First-principles data

CrP$_{3}$O$_{9}$ in C2/c, no. 15 was studied in r2SCAN+U, where its mean Bader basin volume (Cr) equals 7.5 Å³, its mean Bader basin volume (P) equals 2.8 Å³ and its mean Bader basin volume (O) equals 15.6 Å³.
Within r2SCAN+rVV10 shifted to the HSE06 gap, C12H19Cl3N2O in P1 is found to have a refractive index at long wavelengths of 1.71, an electronic permittivity of 2.92, a refractive index at 589 nm of 1.74, a birefringence at long wavelengths of 0.210, a birefringence at 589 nm of 0.238 and a Abbe number of 29.
Ti$_{6}$NbZn$_{5}$ in Cmmm, no. 65 was studied in DFT (r2SCAN), where its mean Bader basin volume (Ti) equals 12.0 Å³, its mean Bader basin volume (Nb) equals 21.4 Å³ and its mean Bader basin volume (Zn) equals 19.0 Å³.
Within DFT (r2SCAN), Ho$_{5}$Ni$_{2}$In$_{4}$ in Pbam, no. 55 is found to have a field gradient Vzz (Ni) of 5.56 ×10²¹ V/m², a field gradient's asymmetry (Ni) of 0.38, a quadrupole coupling size (Ni) of 21.8 MHz and a highest NQR line (Ni) of 11.1 MHz.